Simulation summary

We ran LAK on r2SCAN geometries on AlSb (F-43m) with O on 3.12% of the Sb sites (5.4×10²⁰ cm⁻³) (periodic array of neutral dopants, at the undoped r2SCAN+rVV10 lattice, site symmetry 3m, no spin-orbit coupling) (remark: not checked against measurements) and found that its computed band center of the lowest spin-majority impurity band in the band gap, measured from the valence band maximum is 0.34 eV, its computed lower edge of the lowest majority-spin in-gap impurity band relative to the VBM is 0.16 eV, its computed maximum energy of the lowest majority-spin defect band in the gap above the valence band edge is 0.39 eV, its occupancy f of the lowest majority-spin impurity band (IB) in the gap is 100 %, its share on O of the lowest majority-spin impurity band in the gap is 6 % and its percentage of the lowest majority-spin in-gap impurity band on the neighbors of O is 27 %.